DFT results

diffusion of the pair of substitutional Al and a vacancy on Ti sites along the Σ5 (001) twist grain boundary in rock-salt TiN | RPBE (remark: not checked against measurements) | defect segregation energy with respect to bulk TiN (negative = bound) -1.14 eV